Calculated properties

crystal & theory & remark & defect segregation energy with respect to bulk IrAl (negative = bound) [eV] \\
\hline
boundary diffusion of the substitutional-Ge/Al-site-vacancy pair along the Σ3 (111) symmetric tilt boundary with [1-10] tilt axis in CsCl-type IrAl & r2SCAN meta-GGA & not checked against measurements & 0.52 \\